Simulation summary

[DFT (r2SCAN)] wurtzite AlN (P6_3mc), pair made of Be incorporated on the Al sublattice and Zr incorporated on the Al sublattice, most favourable atomic arrangement for each defect charge (remark: not checked against measurements): relaxation volume ΔV_rel of the +1 charge state, Fermi energy at the valence band edge = 6.8 Å^3, ΔV_rel (q = +1, EF = EC) = 13.5 Å^3, biaxial strain coefficient of the formation energy ((001) plane, tensile strain positive) in charge state +1, Fermi energy at the valence-band maximum = -53 meV/%, strain derivative of the defect formation energy for uniaxial stress along [100] (tensile strain positive), charge state +1, EF at the VBM, minimum over defect orientations = -21 meV/%, upper limit over orientations of the formation energy vs. tensile strain slope, uniaxial stress along [100], charge +1, Fermi energy at the valence band edge = -17 meV/%
[hybrid DFT (HSE06)] baddeleyite (ZrO2), pair made of Nb incorporated on the Zr sublattice and Sr incorporated on the Zr sublattice, most favourable atomic arrangement for each defect charge (remark: not checked against measurements): relaxation volume ΔV_rel of the -2 charge state, Fermi energy at the valence band edge = 10.2 Å^3, ΔV_rel (q = -2, EF = EC) = 11.3 Å^3
[hybrid DFT (HSE06)] beta-Si3N4 (P6_3/m), pair made of Mg incorporated on the Si sublattice and P incorporated on the Si sublattice, most favourable atomic arrangement for each defect charge (remark: not checked against measurements): relaxation volume ΔV_rel of the +1 charge state, Fermi energy at the valence band edge = 6.7 Å^3, ΔV_rel (q = +1, EF = EC) = 8.9 Å^3
[DD-r2SCAN] rutile SnO2 (P4_2/mnm), pair made of Nb incorporated on the Sn sublattice and Zn incorporated on the Sn sublattice, most favourable atomic arrangement for each defect charge (remark: not checked against measurements): relaxation volume ΔV_rel of the -1 charge state, Fermi energy at the valence band edge = 0.0 Å^3, ΔV_rel (q = -1, EF = EC) = -8.6 Å^3, biaxial strain coefficient of the formation energy ((001) plane, tensile strain positive) in charge state -1, Fermi energy at the valence-band maximum = -30 meV/%, rate of change of formation energy with axial tensile strain, stress applied along [100] only, charge -1, electron chemical potential at the valence band maximum = -6 meV/%